When an O atom (bonded to 2 Ga and 1 Zn; 3.58 Å from the defect) at interstitial H (charge -1; as a hydroxyl; nearest metals Zn at 2.3 Å, Ga at 2.3 Å, In at 2.5 Å, Ga at 2.8 Å and In at 2.8 Å) in amorphous InGaZnO4 generated with a cooling rate of 3 K/ps is calculated with HSE06 on r2SCAN geometries (remark: such values missed their lab check; a learned potential made the glass; it may ionize in a larger cell; metals trap two of the electrons, and in HSE06 such forms are almost never as stable as charge +1), the ¹⁷O C_Q is 5.75 MHz.